First-principles data

Task: estimate the a collision-limit estimate on PBE0-D3(BJ) result for the gas-phase reaction NbCl4(OSiMe3) → NbCl4 + OSiMe3 (remark: not checked against measurements).
Answer: common logarithm of an upper bound on the high-pressure-limit rate constant in s⁻¹ at 200 °C -22.6, common logarithm of an upper bound on the high-pressure-limit rate constant in s⁻¹ at 300 °C -15.2 and common logarithm of an upper bound on the high-pressure-limit rate constant in s⁻¹ at 400 °C -10.0

Q: What does a collision-limit estimate on ωB97M(2)//PBE0-D3(BJ) give for the gas-phase reaction ZrF2(OH)2 → ZrF2(OH) + OH (remark: not checked against measurements)?
A: The common logarithm of an upper bound on the high-pressure-limit rate constant in s⁻¹ at 200 °C is -41.3, the common logarithm of an upper bound on the high-pressure-limit rate constant in s⁻¹ at 300 °C is -31.1 and the common logarithm of an upper bound on the high-pressure-limit rate constant in s⁻¹ at 400 °C is -24.0.

Q: What does a collision-limit estimate on ωB97M-V//PBE0-D3(BJ) give for the gas-phase reaction Nb(iBu)Cl4 → NbCl4 + iBu (remark: not checked against measurements)?
A: The common logarithm of an upper bound on the high-pressure-limit rate constant in s⁻¹ at 200 °C is 4.0, the common logarithm of an upper bound on the high-pressure-limit rate constant in s⁻¹ at 300 °C is 6.9 and the common logarithm of an upper bound on the high-pressure-limit rate constant in s⁻¹ at 400 °C is 8.9.

Task: estimate the a collision-limit estimate on CCSD(T)//PBE0-D3(BJ) result for the gas-phase reaction InHEt2 → InEt2 + H (remark: not checked against measurements).
Answer: common logarithm of an upper bound on the high-pressure-limit rate constant in s⁻¹ at 200 °C -15.9, common logarithm of an upper bound on the high-pressure-limit rate constant in s⁻¹ at 300 °C -10.2 and common logarithm of an upper bound on the high-pressure-limit rate constant in s⁻¹ at 400 °C -6.2

Q: What does a collision-limit estimate on ωB97M(2)//PBE0-D3(BJ) give for the gas-phase reaction Ta(NtBu)Cl3 → Ta(NtBu)Cl2 + Cl (remark: not checked against measurements)?
A: The common logarithm of an upper bound on the high-pressure-limit rate constant in s⁻¹ at 200 °C is -34.4, the common logarithm of an upper bound on the high-pressure-limit rate constant in s⁻¹ at 300 °C is -25.2 and the common logarithm of an upper bound on the high-pressure-limit rate constant in s⁻¹ at 400 °C is -18.8.

Q: What does a collision-limit estimate on PBE0-D3(BJ) give for the gas-phase reaction PbF2 → PbF + F (remark: not checked against measurements; spin-orbit coupling is treated only roughly)?
A: The common logarithm of an upper bound on the high-pressure-limit rate constant in s⁻¹ at 200 °C is -30.3, the common logarithm of an upper bound on the high-pressure-limit rate constant in s⁻¹ at 300 °C is -22.2 and the common logarithm of an upper bound on the high-pressure-limit rate constant in s⁻¹ at 400 °C is -16.5.

Q: What does a collision-limit estimate on PBE0-D3(BJ) give for the gas-phase reaction VO(OH)3 → VO(OH)2 + OH (remark: not checked against measurements)?
A: The common logarithm of an upper bound on the high-pressure-limit rate constant in s⁻¹ at 200 °C is -23.3, the common logarithm of an upper bound on the high-pressure-limit rate constant in s⁻¹ at 300 °C is -16.0 and the common logarithm of an upper bound on the high-pressure-limit rate constant in s⁻¹ at 400 °C is -10.9.

Task: estimate the a collision-limit estimate on PBE0-D3(BJ) result for the gas-phase reaction LaCp3(SMe2) → LaCp3 + Me2S (remark: not checked against measurements).
Answer: common logarithm of an upper bound on the high-pressure-limit rate constant in s⁻¹ at 200 °C 10.5, common logarithm of an upper bound on the high-pressure-limit rate constant in s⁻¹ at 300 °C 11.9 and common logarithm of an upper bound on the high-pressure-limit rate constant in s⁻¹ at 400 °C 12.8